Computed values

Formula & System & Theory & Remark & Lowest formation energy plus long-range migration barrier (charge +1) [eV] \\
\hline
hydrogen interstitial defect in amorphous In-Ga-Zn oxide of metal composition In:Ga:Zn = 5:1:6 & mean over samples, EF = E_CBM, vs. ½H2 & DFT (r2SCAN) & a learned potential made the glass; the activation energy is too high, to judge by measurements & -0.25 \\
H interstitial in amorphous In-Zn-O (In:Zn = 2:1) & simulation cell of 168 atoms, sample ID 4, Fermi level at the conduction band bottom, energies vs. ½H2 & hybrid DFT (HSE06) & a learned potential made the glass; the activation energy is too high, to judge by measurements & -0.44 \\
interstitial H in amorphous In-Ga-Zn oxide (In:Ga:Zn = 2:1:2) & 161-atom sample no. 5, Fermi level at the conduction band minimum, against ½H2 & HISS & a learned potential made the glass; the activation energy is too high, to judge by measurements & 0.48 \\
hydrogen interstitial defect in amorphous In-Ga-Zn oxide of metal composition In:Ga:Zn = 2:1:3 & simulation cell of 162 atoms, sample ID 5, Fermi level at the conduction band bottom, energies vs. ½H2 & hybrid DFT (HSE06) & a learned potential made the glass; the activation energy is too high, to judge by measurements & 0.19 \\
a-In2O3:H_i & simulation cell of 180 atoms, sample ID 7, Fermi level at the conduction band bottom, energies vs. ½H2 & HISS & a learned potential made the glass; the activation energy is too high, to judge by measurements & 0.08 \\
H interstitial in amorphous In-Ga-O (In:Ga = 1:2) & simulation cell of 180 atoms, sample ID 7, Fermi level at the conduction band bottom, energies vs. ½H2 & HSE06 (relaxed in HSE06) & a learned potential made the glass; the activation energy is too high, to judge by measurements & 0.41 \\